Simulation summary

| Crystal | Symmetry | Functional | E_f [eV per atom] |
|---|---|---|---|
| tetragonal ThPtAl3 | I4mm | r²SCAN | -0.9 |
| tetragonal Li10Zn4O9 | P4_2/nmc | r²SCAN | -1.9 |
| Sb16Te3 | R-3m | r2SCAN+rVV10 | 0.0 |
| tetragonal Sc2Mg2Ti | I4/mmm | r²SCAN | 0.0 |